{"compound": "Pt3CuAl2", "space_group": "P4/mmm, #123", "method": "GGA-PBEsol", "density of states within about 0.2 eV of the Fermi level [states/eV per atom]": 0.308, "shear modulus (Hill average) [GPa]": 74.99, "Young's modulus (Hill average) [GPa]": 201.0, "elastic constant C11 [GPa]": 326.4, "elastic constant C12 [GPa]": 132.7, "elastic constant C13 [GPa]": 178.1}